Simulation summary

indium gallium oxide (amorphous, 1 In per 2 Ga), Ga atom (bonded to 4 O and 1 H; to 4 O without the defect; 2.15 Å from the defect) at interstitial H (charge -1; as H on metal; nearest metals In at 1.8 Å, Ga at 2.1 Å, Ga at 3.1 Å, Ga at 3.4 Å and Ga at 3.7 Å); r²SCAN (remark: not checked against measurements; a learned potential made the glass; usually not the lowest form at this charge; without the cell's charged background, about 0.2 eV higher per unit of positive charge; with the core hole its sign may differ); initial-state Ga 1s core-level binding energy shift relative to the Ga average in the defect-free film: 0.31 eV; initial-state ΔBE(Ga 1s) vs. the same atom without the defect: -0.02 eV
gallium zinc oxide (amorphous, 5 Ga per 1 Zn), Ga atom (with a share of the trapped electrons; neighbours O at 1.85 and 1.92 Å; H at 1.63 Å; nearest metal Ga at 2.48 Å; 1.35 Å from the defect) at an O vacancy holding one H (charge -1; as H on metal; the missing O was bonded to 3 Ga; nearest metals Ga at 1.3 Å, Ga at 2.0 Å, Ga at 2.4 Å, Ga at 3.0 Å and Ga at 3.5 Å); r²SCAN (remark: not checked against measurements; a learned potential made the glass; metals trap two of the electrons, and in HSE06 such forms are almost never as stable as charge +1; without the cell's charged background, about 0.2 eV higher per unit of positive charge; with the core hole its sign may differ); initial-state Ga 1s core-level binding energy shift relative to the Ga average in the defect-free film: -0.13 eV; initial-state ΔBE(Ga 1s) vs. the same atom without the defect: -0.11 eV
amorphous InGaZnO4 of low density (4.75 g/cm³), Ga atom (bonded to 4 O; 3.68 Å from the defect) at an O vacancy holding one H (charge +1; as H on metal; the missing O was bonded to 3 In; nearest metals In at 2.2 Å, In at 2.2 Å, In at 3.0 Å, Zn at 3.2 Å and In at 3.7 Å); r²SCAN (remark: not checked against measurements; a learned potential made the glass; without the cell's charged background, about 0.2 eV higher per unit of positive charge; with the core hole its sign may differ); initial-state Ga 1s core-level binding energy shift relative to the Ga average in the defect-free film: 0.16 eV; initial-state ΔBE(Ga 1s) vs. the same atom without the defect: 0.13 eV
amorphous indium gallium zinc oxide with an atomic ratio of In:Ga:Zn = 2:1:1, Ga atom (bonded to 4 O; 3.32 Å from the defect) at interstitial H (charge -1; as H on metal; nearest metals In at 1.9 Å, In at 2.0 Å, Ga at 3.2 Å, Ga at 3.3 Å and In at 3.3 Å); r²SCAN (remark: not checked against measurements; a learned potential made the glass; usually not the lowest form at this charge; without the cell's charged background, about 0.2 eV higher per unit of positive charge; with the core hole its sign may differ); initial-state Ga 1s core-level binding energy shift relative to the Ga average in the defect-free film: -0.17 eV; initial-state ΔBE(Ga 1s) vs. the same atom without the defect: -0.07 eV
amorphous indium gallium zinc oxide with an atomic ratio of In:Ga:Zn = 1:3:2, Ga atom (bonded to 5 O; to 4 O without the defect; 2.76 Å from the defect) at interstitial H (charge -1; as H on metal; nearest metals Ga at 1.6 Å, Ga at 2.4 Å, Zn at 2.4 Å, Ga at 2.8 Å and Zn at 2.9 Å); r²SCAN (remark: not checked against measurements; a learned potential made the glass; usually not the lowest form at this charge; includes a lasting rearrangement of the glass; without the cell's charged background, about 0.2 eV higher per unit of positive charge; with the core hole its sign may differ); initial-state Ga 1s core-level binding energy shift relative to the Ga average in the defect-free film: 0.11 eV; initial-state ΔBE(Ga 1s) vs. the same atom without the defect: -0.02 eV
amorphous indium gallium zinc oxide with an atomic ratio of In:Ga:Zn = 1:4:1, Ga atom (bonded to 5 O; 3.99 Å from the defect) at interstitial H (charge -1; as H on metal; nearest metals Zn at 1.6 Å, Ga at 1.8 Å, Ga at 2.7 Å, Ga at 3.4 Å and Ga at 3.4 Å); r²SCAN (remark: not checked against measurements; a learned potential made the glass; usually not the lowest form at this charge; without the cell's charged background, about 0.2 eV higher per unit of positive charge; with the core hole its sign may differ); initial-state Ga 1s core-level binding energy shift relative to the Ga average in the defect-free film: -0.43 eV; initial-state ΔBE(Ga 1s) vs. the same atom without the defect: -0.01 eV
amorphous indium gallium zinc oxide with an atomic ratio of In:Ga:Zn = 1:2:1, Ga atom (bonded to 4 O; 2.69 Å from the defect) at an O vacancy (charge +2; the missing O was bonded to 2 Ga and 1 Zn; nearest metals Zn at 2.1 Å, Ga at 2.7 Å, Ga at 2.9 Å, Ga at 3.3 Å and Ga at 3.3 Å); r²SCAN (remark: not checked against measurements; a learned potential made the glass; includes a lasting rearrangement of the glass; without the cell's charged background, about 0.2 eV higher per unit of positive charge; with the core hole its sign may differ); initial-state Ga 1s core-level binding energy shift relative to the Ga average in the defect-free film: -0.06 eV; initial-state ΔBE(Ga 1s) vs. the same atom without the defect: -0.35 eV
am-Ga2O3, Ga atom (bonded to 5 O; 3.48 Å from the defect) at an O vacancy (charge +2; the missing O was bonded to 3 Ga; nearest metals Ga at 2.2 Å, Ga at 2.4 Å, Ga at 2.7 Å, Ga at 3.4 Å and Ga at 3.5 Å); r²SCAN (remark: not checked against measurements; a learned potential made the glass; without the cell's charged background, about 0.2 eV higher per unit of positive charge; with the core hole its sign may differ); initial-state Ga 1s core-level binding energy shift relative to the Ga average in the defect-free film: 0.01 eV; initial-state ΔBE(Ga 1s) vs. the same atom without the defect: -0.01 eV
amorphous indium gallium zinc oxide with an atomic ratio of In:Ga:Zn = 5:1:6, Ga atom (bonded to 4 O; 3.63 Å from the defect) at interstitial H (charge -1; as H on metal; nearest metals Zn at 1.6 Å, Zn at 1.7 Å, In at 2.7 Å, In at 3.4 Å and Ga at 3.6 Å); r²SCAN (remark: not checked against measurements; a learned potential made the glass; usually not the lowest form at this charge; includes a lasting rearrangement of the glass; without the cell's charged background, about 0.2 eV higher per unit of positive charge; with the core hole its sign may differ); initial-state Ga 1s core-level binding energy shift relative to the Ga average in the defect-free film: -0.37 eV; initial-state ΔBE(Ga 1s) vs. the same atom without the defect: -0.19 eV
amorphous indium gallium zinc oxide with an atomic ratio of In:Ga:Zn = 1:3:6, Ga atom (bonded to 4 O; 3.14 Å from the defect) at interstitial H (charge -1; as a hydroxyl; nearest metals Ga at 2.4 Å, Zn at 2.6 Å, In at 2.7 Å, In at 2.7 Å and Zn at 3.0 Å); r²SCAN (remark: not checked against measurements; a learned potential made the glass; metals trap two of the electrons, and in HSE06 such forms are almost never as stable as charge +1; without the cell's charged background, about 0.2 eV higher per unit of positive charge; with the core hole its sign may differ); initial-state Ga 1s core-level binding energy shift relative to the Ga average in the defect-free film: 0.50 eV; initial-state ΔBE(Ga 1s) vs. the same atom without the defect: 0.22 eV
amorphous indium gallium zinc oxide with an atomic ratio of In:Ga:Zn = 4:1:1, Ga atom (bonded to 4 O; to 5 O without the defect; 2.37 Å from the defect) at an O vacancy holding one H (charge +1; as H on metal; the missing O was bonded to 3 In and 1 Ga; nearest metals In at 2.2 Å, In at 2.2 Å, In at 2.3 Å, Ga at 2.4 Å and In at 3.1 Å); r²SCAN (remark: not checked against measurements; a learned potential made the glass; without the cell's charged background, about 0.2 eV higher per unit of positive charge; with the core hole its sign may differ); initial-state Ga 1s core-level binding energy shift relative to the Ga average in the defect-free film: 0.18 eV; initial-state ΔBE(Ga 1s) vs. the same atom without the defect: 0.28 eV
amorphous In-Ga-Zn oxide (In:Ga:Zn = 2:2:1), Ga atom (neighbours O at 1.86, 1.87, 1.89 and 1.91 Å; nearest metal Ga at 2.85 Å; 2.8 Å from the defect) at interstitial H (charge +1; as a hydroxyl; nearest metals Ga at 2.4 Å, Zn at 2.5 Å, Ga at 2.5 Å, Ga at 2.8 Å and In at 2.9 Å); r²SCAN (remark: not checked against measurements; a learned potential made the glass; includes a lasting rearrangement of the glass; without the cell's charged background, about 0.2 eV higher per unit of positive charge; with the core hole its sign may differ); initial-state Ga 1s core-level binding energy shift relative to the Ga average in the defect-free film: -0.10 eV; initial-state ΔBE(Ga 1s) vs. the same atom without the defect: -0.41 eV
indium gallium oxide (amorphous, 1 In per 5 Ga), Ga atom (bonded to 6 O; 3.63 Å from the defect) at an O vacancy (charge 0; the missing O was bonded to 1 In and 3 Ga; nearest metals Ga at 1.3 Å, In at 2.2 Å, Ga at 2.4 Å, Ga at 3.0 Å and In at 3.5 Å); r²SCAN (remark: not checked against measurements; a learned potential made the glass; with the core hole its sign may differ); initial-state Ga 1s core-level binding energy shift relative to the Ga average in the defect-free film: -0.61 eV; initial-state ΔBE(Ga 1s) vs. the same atom without the defect: -0.21 eV
amorphous indium gallium zinc oxide with an atomic ratio of In:Ga:Zn = 1:1:2, Ga atom (bonded to 6 O; 3.80 Å from the defect) at interstitial H (charge +1; as a hydroxyl; nearest metals Zn at 2.2 Å, Zn at 2.5 Å, In at 2.6 Å, In at 2.8 Å and In at 2.8 Å); r²SCAN (remark: not checked against measurements; a learned potential made the glass; without the cell's charged background, about 0.2 eV higher per unit of positive charge; with the core hole its sign may differ); initial-state Ga 1s core-level binding energy shift relative to the Ga average in the defect-free film: -0.15 eV; initial-state ΔBE(Ga 1s) vs. the same atom without the defect: 0.09 eV
gallium zinc oxide (amorphous, 1 Ga per 5 Zn), Ga atom (bonded to 4 O; to 5 O without the defect; 2.37 Å from the defect) at an O vacancy holding one H (charge +1; as H on metal; the missing O was bonded to 1 Ga and 3 Zn; nearest metals Zn at 1.5 Å, Zn at 2.1 Å, Zn at 2.1 Å, Ga at 2.4 Å and Zn at 3.4 Å); r²SCAN (remark: not checked against measurements; a learned potential made the glass; without the cell's charged background, about 0.2 eV higher per unit of positive charge; with the core hole its sign may differ); initial-state Ga 1s core-level binding energy shift relative to the Ga average in the defect-free film: 0.09 eV; initial-state ΔBE(Ga 1s) vs. the same atom without the defect: 0.21 eV